* Ba2AuSb (Fm-3m, No. 225): HSE06 hybrid DFT aggregate compressional wave velocity V_P 2.890 km s⁻¹, polycrystalline transverse sound velocity 1.655 km s⁻¹, Debye characteristic temperature from elastic data 166.6 K
* Np2NSb (R-3m, No. 166): DFT (PBEsol) aggregate compressional wave velocity V_P 2.985 km s⁻¹, polycrystalline transverse sound velocity 1.187 km s⁻¹, Debye characteristic temperature from elastic data 149.6 K
* Ca4PoTe3 (Pm-3m, No. 221): DFT (PBEsol) aggregate compressional wave velocity V_P 3.830 km s⁻¹, polycrystalline transverse sound velocity 2.232 km s⁻¹, Debye characteristic temperature from elastic data 232.6 K
* AlGaTe5 (I-4, No. 82): PBEsol+D3(BJ) aggregate compressional wave velocity V_P 3.352 km s⁻¹, polycrystalline transverse sound velocity 2.014 km s⁻¹, Debye characteristic temperature from elastic data 218.0 K
* VGaO3 (Cmcm, No. 63): DFT (PBEsol) (remark: not the ground state) aggregate compressional wave velocity V_P 7.495 km s⁻¹, polycrystalline transverse sound velocity 3.821 km s⁻¹, Debye characteristic temperature from elastic data 591.9 K
* Ca2PdPtIn (C2, No. 5): DFT (PBEsol) aggregate compressional wave velocity V_P 3.848 km s⁻¹, polycrystalline transverse sound velocity 1.984 km s⁻¹, Debye characteristic temperature from elastic data 235.3 K
* AlIn3Ga4P6Sb2 (Pm): PET-OMat-S (machine-learned potential) aggregate compressional wave velocity V_P 4.794 km s⁻¹, polycrystalline transverse sound velocity 2.703 km s⁻¹, Debye characteristic temperature from elastic data 305.8 K
* RaTe (Fm-3m, No. 225): HSEsol+SOC aggregate compressional wave velocity V_P 2.879 km s⁻¹, polycrystalline transverse sound velocity 1.611 km s⁻¹, Debye characteristic temperature from elastic data 149.3 K
* KNbO3 (Pm-3m, No. 221): vdW-DF-cx aggregate compressional wave velocity V_P 8.607 km s⁻¹, polycrystalline transverse sound velocity 5.031 km s⁻¹, Debye characteristic temperature from elastic data 705.4 K
* In3GaAl6As6Sb4 (C2): PET-OMat-S+D3(BJ) (machine-learned potential) aggregate compressional wave velocity V_P 4.564 km s⁻¹, polycrystalline transverse sound velocity 2.503 km s⁻¹, Debye characteristic temperature from elastic data 277.1 K
* Ti2Ni12AlGa (I4/mmm): DFT (PBEsol) aggregate compressional wave velocity V_P 6.380 km s⁻¹, polycrystalline transverse sound velocity 3.406 km s⁻¹, Debye characteristic temperature from elastic data 508.1 K
* ordered RuPdSb0.75As0.25 (P-43m, No. 215): DFT (PBEsol) aggregate compressional wave velocity V_P 4.939 km s⁻¹, polycrystalline transverse sound velocity 2.307 km s⁻¹, Debye characteristic temperature from elastic data 297.7 K